Calculated properties

formula; symmetry; system; theory; remark; result
diamond cubic Si; Fd-3m; interstitial Si, net spin 1 μB at charge +1 and 0 μB at charge 0, in a metastable form at charge 0; HISS; "one charge is never the lowest (negative U); one vibration describes it poorly; such values missed their lab check"; "HR factor, q = +1, starting at the q = 0 geometry 23; ħΩ (charge +1, +1/0 configuration coordinate) 20 meV; HR factor, q = 0, starting at the q = +1 geometry 18; ħΩ (charge 0, +1/0 configuration coordinate) 13 meV; FWHM at 0 K of the luminescence from electron capture by a centre of charge +1 0.11 eV; emission FWHM at 0 K for hole capture in charge state 0 0.20 eV"
4H-SiC; P63mc; Ge on Si's site next to interstitial H, on the quasi-cubic site of Si, net spin 0 μB at charge +1 and 1 μB at charge 0, in a metastable form at charge +1; DFT-r2SCAN; "a lower electronic state was found; one charge is never the lowest (negative U); one vibration describes it poorly; from an extrapolated curve; such values missed their lab check"; HR factor, q = 0, starting at the q = +1 geometry 24
indium gallium zinc oxide; P2/m; tin replacing indium neighboring nitrogen replacing oxygen (Sn_In–N_O), ordered cations, In site: 6 O, ⟨d⟩ = 2.19 Å, O site: 1 Ga + 3 In, ⟨d⟩ = 2.15 Å, M = 1 μB (q = +3) and 2 μB (q = +2), metastable state for q = +2; HISS; "it has rearranged away from the named sites; one charge is never the lowest (negative U); the pair isn't bound at some charges; one vibration describes it poorly; from an extrapolated curve; such values missed their lab check"; HR factor, q = +2, starting at the q = +3 geometry 58
α-quartz silicon(IV) oxide; -; vacancy on the silicon sublattice neighboring zirconium replacing silicon (V_Si–Zr_Si), total spin moment of 0 μB in the 0 charge state and 1 μB in the -1 charge state; DFT-r2SCAN; "a lower electronic state was found; one vibration describes it poorly; such values missed their lab check"; "HR factor, q = 0, starting at the q = -1 geometry 45; ħΩ (charge 0, 0/-1 configuration coordinate) 30 meV; HR factor, q = -1, starting at the q = 0 geometry 170; ħΩ (charge -1, 0/-1 configuration coordinate) 24 meV"